DFT results

crystal  symmetry  method  static refractive index n(0)  high-frequency dielectric constant  589 nm refractive index  optical anisotropy Δn in the long-wavelength limit  refractive-index anisotropy at 589 nm  energy at which direct absorption first reaches 1 per micrometre [eV]
Ag9 Al1 S6  No. 1  r2SCAN shifted to the HSE06 gap  2.86  8.20  3.03  0.071  0.118  1.08